According to BEEF-vdW, on RPBE's structures, the (201) surface of intermetallic Th2Co2In (No. 127) has an E_ads(N) from BEEF-vdW of -1.20 eV. According to BEEF-vdW, on RPBE's structures, the (112) surface of tantalum phosphide (TaP) (No. 109) has an E_ads(N) from BEEF-vdW of -1.24 eV.